Calculated properties

1. Pb₂O(SO₄) (C2/m, monoclinic), electrons: r2SCAN+SOC Seebeck coefficient at 900 K (doping 1e+18 per cm³) -610 μV/K, Seebeck coefficient at 900 K (doping 1e+19 per cm³) -412 μV/K, Seebeck coefficient at 900 K (doping 1e+20 per cm³) -222 μV/K, Seebeck coefficient at 900 K (doping 1e+21 per cm³) -73 μV/K
2. BaSrMgSbAs (Cmc2₁, orthorhombic), at 600 kelvin: r2SCAN+rVV10 lattice thermal conductivity (a) 1.4 W/(m K), lattice thermal conductivity (b) 0.73 W/(m K), lattice thermal conductivity (c) 1.1 W/(m K)
3. Ca5CuO6 (C2/m): DFT-HSE06 electronic permittivity 3.69, refractive index 1.92, birefringence 0.038, reflectance below the gap 0.100, electronic polarisability 17.7 Å³ per formula unit
4. NiSnO₃ (R3c, rhombohedral), at 600 kelvin: r2SCAN+U lattice thermal conductivity (a) 8.3 W/(m K), lattice thermal conductivity (b) 8.3 W/(m K), lattice thermal conductivity (c) 9.5 W/(m K)